First-principles data

r²SCAN+rVV10 predicts that the reaction N-Zr(NMe2)3* + N2H4 → N-Zr(NMe2)2(NHNH2)* + HNMe2 (co-reactant's ligand exchange; following N-H* + Zr(NMe2)4 → N-Zr(NMe2)3* + HNMe2; the grafted Zr is bonded to one NH and one NH2 of the surface) on β-Si<sub>3</sub>N<sub>4</sub>(0001) with NH<sub>2</sub> at 6.0 × 10¹⁴ cm⁻² and NH at 6.0 × 10¹⁴ cm⁻² (1.50 nm² surface cell) has a highest occupied level of the slab (before the step, relative to vacuum) of -4.28 eV, a lowest unoccupied level of the slab (before the step, relative to vacuum) of -1.00 eV and a change in the cell's outward dipole (at the transition state, from the surface before the step) of 0.29 e Å.
r²SCAN+rVV10 gives the reaction N-H* + MgCp2 → N-Mg(C5H5)* + CpH (first ligand exchange) on low-cristobalite SiO<sub>2</sub>(101) carrying 4.9 NH<sub>2</sub> per 100 Å² (1.63 nm² surface cell) (remark: the surface is metastable, as it has a lower form) a highest occupied level of the slab (before the step, relative to vacuum) of -5.93 eV, a lowest unoccupied level of the slab (before the step, relative to vacuum) of -0.50 eV, a highest occupied level of the slab (after the step, with any gaseous product gone, relative to vacuum) of -5.39 eV and a lowest unoccupied level of the slab (after the step, with any gaseous product gone, relative to vacuum) of -0.97 eV.
r²SCAN+rVV10 predicts that the etch step (*Si)2(*SiCl)SiCl → the surface without it + SiCl2(g) (SiCl2 leaving, with its neighbour's Cl; doped with P; P in place of a subsurface Si, two bonds from the site) on Si(100)-(2×1):Cl with one Cl per dimer atom (1.18 nm² supercell) (remark: for the first to leave a perfect terrace; for very heavy doping, and the dopant's effect is uncertain by about 0.1 eV; its k-points omit Γ, so the gap may be too wide) has a highest occupied level of the slab (after the step, with any gaseous product gone, relative to vacuum) of -5.59 eV and a lowest unoccupied level of the slab (after the step, with any gaseous product gone, relative to vacuum) of -5.08 eV.
r²SCAN+rVV10 gives the etch step (*Ge)2GeH2 + H(g) → (*Ge)GeH3 + *Ge• (H• breaking the Ge-Ge back bond; once the site has reacted with 1 H2) on hydrogen-terminated germanium (111) with one Ge-H bond per top-layer atom (1.25 nm² supercell) (remark: its k-points omit Γ, so the gap may be too wide) a highest occupied level of the slab (before the step, relative to vacuum) of -4.74 eV and a lowest unoccupied level of the slab (before the step, relative to vacuum) of -3.20 eV.
r²SCAN+rVV10 gives the etch step (*N)(*O)2Si(NH2) + HF(g) + H2O(g) → (*O)2SiF(NH2) + *NH + H2O(g) (HF breaking the Si-N back bond, with H2O as the proton's relay) on amorphous Si<sub>2</sub>N<sub>2</sub>O terminated with 1.7 NH<sub>2</sub>, 3.4 OH and 3.4 NH groups per nm² (reacting Si: initial d(Si-O) = 1.63, 1.64 Å, d(Si-N) = 1.71, 1.72 Å, 1.72 Å bond broken, 1.18 nm² supercell) (remark: one patch of a glass that a learned potential made; one site of one small amorphous model; the surface is metastable, as it has a lower form) a highest occupied level of the slab (before the step, relative to vacuum) of -5.58 eV and a lowest unoccupied level of the slab (before the step, relative to vacuum) of -1.14 eV.
r²SCAN+rVV10 gives the reaction O-H* + Cu(hfac)(vtms) → O-Cu(vtms)* + Hhfac (first ligand exchange; vtms = vinyltrimethylsilane) on hydroxylated α-Al<sub>2</sub>O<sub>3</sub>(0001), with 15.3 bridging OH per nm² (1.37 nm² surface cell) a highest occupied level of the slab (before the step, relative to vacuum) of -5.57 eV, a lowest unoccupied level of the slab (before the step, relative to vacuum) of -0.61 eV, a highest occupied level of the slab (after the step, with any gaseous product gone, relative to vacuum) of -4.91 eV and a lowest unoccupied level of the slab (after the step, with any gaseous product gone, relative to vacuum) of -1.22 eV.